DFT results

formula & system & theory & remark & ΔE_diss(0 K) [eV] \\
\hline
gas-phase dissociation TeMe(NiPr2)⁺ → Te(NiPr2)⁺ + CH3 & - & ωB97M-V//ωB97X-D3(BJ) & not checked against measurements; a ground state's spin is unsure; spin-contaminated; the ion is at best metastable & 2.30 \\
gas-phase dissociation Mo(C2Me2)(CO)5⁺ → Mo(C2Me2)(CO)4 + CO⁺ & C2Me2: 2-butyne & ωB97M-V//ωB97X-D3(BJ) & not checked against measurements & 8.12 \\
gas-phase dissociation Si(NiPr2)⁺ → Si + NiPr2⁺ (rearranged) & - & ωB97M-V//ωB97X-D3(BJ) & not checked against measurements & 2.81 \\